Computed values

- glassy InGaZnO4, Ga atom (with a share of the trapped electrons; neighbours O at 1.85, 1.90 and 1.95 Å; nearest metal In at 2.68 Å; 1.79 Å from the defect) at an O vacancy (charge 0; the missing O was bonded to 1 In, 1 Ga and 2 Zn; nearest metals Ga at 1.8 Å, In at 2.3 Å, Zn at 2.5 Å, Zn at 2.5 Å and Zn at 3.2 Å): r2SCAN (remark: such values missed their lab check; a learned potential made the glass; the sign means little, as η is near 1) quadrupole coupling C_Q of ⁷¹Ga -22.7 MHz, field-gradient asymmetry η 0.90
- a 3-atom Sn cluster on monolayer WSe2, lowest form found, unreacted with the surface: PBEsol (remark: the same calculation in r2SCAN+rVV10 missed its lab check) binding energy per atom against isolated adatoms (positive if bound) 1.35 eV, energy to detach one atom as an isolated adatom 2.07 eV
- amorphous HfO2 with 6.7 OH per nm², reaction Hf(NMe2)4 → HfC8H24N4(H)* (in which the surface's O-H bond parts, with what it took from the surface in brackets; Hf(NMe2)4 = tetrakis(dimethylamido)hafnium) at a full inhibitor layer of pivalic acid (bound by tBuCOOH + OH* → C5H9O2* + H2O; 3.3 per nm²), less one molecule per cell,, 1.19 nm² cell: HSE06-D3(BJ)//r2SCAN+rVV10 (remark: not checked against measurements; an unconfirmed saddle; one patch of a glass that a learned potential made) transition-state energy (relative to the separated reactants) -0.32 eV, activation barrier (from the adsorbed state) 0.82 eV, shift of the transition-state energy by the inhibitor (inhibited less uninhibited surface, each at its best site) 2.15 eV
- the reaction cyclo[C(CC)CCC(CH2)CHCH]* → cyclo[C(CC)CCC(CH)CHCH]* + H* on Ru(10-15): rev-vdW-DF2 (remark: this method missed its lab check) activation barrier from the adsorbed reactant 0.81 eV
- a-In–Ga–Zn–O with cation ratio In:Ga:Zn = 1:3:2, O atom (bonded to 1 In, 1 Ga and 1 Zn; 3.08 Å from the defect) at an O vacancy (charge 0; the missing O was bonded to 2 In, 1 Ga and 1 Zn; nearest metals In at 1.4 Å, Ga at 1.6 Å, In at 2.5 Å, Zn at 2.6 Å and Ga at 3.7 Å): HSE06 on r2SCAN geometries (remark: such values missed their lab check; a learned potential made the glass) quadrupole coupling C_Q of ¹⁷O 4.63 MHz
- otherwise clean Si(001)-2×1, reaction Si2H5* → SiH2* + SiH3* (decomposition of an adsorbed fragment; the group's SiH3 moves to a surface Si atom that is three or more bonds from its site, and its Si atom bonds to a surface Si atom that is two bonds from its site) at the two atoms of one dimer (Si-Si2H5 and Si-H), 2.36 nm² cell: transition-state theory on r2SCAN+rVV10 (remark: this method missed its lab check on barriers; a state with two lone dangling bonds may have a lower, spin-polarized form; other bonds change too) log10 of the rate constant of crossing the barrier in s⁻¹ (400 °C) 1.5, log10 of the rate constant of crossing the barrier in s⁻¹ (600 °C) 4.0, log10 of the rate constant of crossing the barrier in s⁻¹ (800 °C) 5.6, log10 of the rate constant of crossing the barrier in s⁻¹ (1000 °C) 6.7
- α-cristobalite SiO2(101) slab bearing 4.9 single silanols (≡Si-OH) per square nanometer of surface, band of the Si-O stretch of OH bonded to Si (mixed with the bend of OH bonded to Si; motion of the slab's own bonds; 2 modes per cell) at the reacting site before the step Mo(CO)6 → Mo(CO)5* + CO, 1.6 nm² cell: PBEsol (remark: not checked against measurements; rough, from few k-points) infrared intensity (per cell, summed over both in-plane directions) 310 km/mol
- an N dangling bond (backed by two Ga and one Al) near the interface of Al2O3 on Al0.25Ga0.75N(0001), 1.1 Å into the Al0.25Ga0.75N from interface 2, the N face, (000-1), of Al0.25Ga0.75N against Al2O3, total charge 0, reaction: N-H + H′2 → N-H′ + HH′: HSE06 + transition-state theory with a kT/h prefactor (remark: one path at one site in one model; not checked against measurements) log10 of the zero-point-corrected forward rate per second (at 125 °C) -19.4, log10 of the zero-point-corrected forward rate per second (at 400 °C) -5.9, log10 of the zero-point-corrected reverse rate per second (at 125 °C) -19.4, log10 of the zero-point-corrected reverse rate per second (at 400 °C) -6.0